## LiIrGa₂ in Fm3̄m, at p = 12 GPa
PET-OMAD-S (machine-learned potential) results
shear modulus (Hill average): 39.35 GPa
Young's modulus (Hill average): 110.2 GPa
elastic constant C11: 194.5 GPa
elastic constant C12: 180.4 GPa
elastic constant C44: 99.86 GPa
Poisson's ratio (Hill average): 0.401

## cristobalite-type BPO4 in I-4
PBEsol results
elastic constant C33: 160.1 GPa
elastic constant C44: 62.08 GPa
Poisson's ratio (Hill average): 0.111
longitudinal speed of sound in a polycrystal: 7.041 km/s
transverse speed of sound in a polycrystal: 4.659 km/s
elastic Debye temperature: 689.8 K

## MgGeN₂ in R3̄m, +3% biaxial strain parallel to (0001)
PBEsol results
lattice constant a: 3.054 Å
lattice constant c: 14.81 Å
density: 5.201 g/cm³
mean distance to the nearest neighbour: 2.117 Å
shortest distance from Ge to its first shell of neighbours: 2.078 Å
longest distance from Ge to its first shell of neighbours: 2.078 Å
measured: unstrained MgGeN2 (Pna21): density 4.41 g/cm³ (X-ray density, X-ray powder diffraction)

## NbTaC₂ in R3̄m
PBEsol results
density of states within about 0.2 eV of the Fermi level: 0.342 states/eV per atom
mean Fermi velocity: 7.483 10⁵ m/s

## rock-salt RbI, at p = 2 GPa
GLLB-SC results
mean electron effective mass: 0.34 electron masses
measured: RbI (Fm-3m) at ambient pressure: electron mass 0.72 m_e (polaron mass, cyclotron resonance)

## VZr₂N₃ in P3̄m1
WC results
remark: doubtful: it includes the strain energy of another functional's geometry
formation energy: -1.85 eV per atom

## zinc-blende CdSe in F4̄3m
PET-OMAD-S (machine-learned potential) results
shear modulus (Hill average): 14.75 GPa
Young's modulus (Hill average): 40.38 GPa
elastic constant C11: 62.38 GPa
elastic constant C12: 45.65 GPa
elastic constant C44: 21.56 GPa
highest zone-centre vibration of the computed cell: 181.7 cm⁻¹
measured: CdSe (F-43m): Young's modulus 53 GPa (film, on GaSb (211)B substrate, nanoindentation); CdSe (P63mc): shear modulus 15.3 GPa

## β-NaN₃, at p = 6 GPa
PBEsol results
remark: without LO-TO splitting
highest zone-center phonon frequency: 2328 cm⁻¹

## AgRu₃ in I4/mmm
PET-OMat-S (machine-learned potential) results
elastic constant C44: 128.6 GPa
Poisson's ratio (Hill average): 0.317
longitudinal speed of sound in a polycrystal: 5.645 km/s
transverse speed of sound in a polycrystal: 2.920 km/s
elastic Debye temperature: 398.5 K

## SnSi₃ in P4̄m2
TPSS results
calculated smallest direct gap: 0.545 eV

## Ta₃Ru₂Al in P4/mmm
r2SCAN results
formation energy: -0.29 eV per atom

## face-centered cubic Ti, biaxially strained by +1.6% in the (111) plane, cell otherwise fixed
PET-OMAD-S (machine-learned potential) results
energy relative to the unstrained cell: 5.756 meV/atom
mean in-plane stress, positive in tension: 3.518 GPa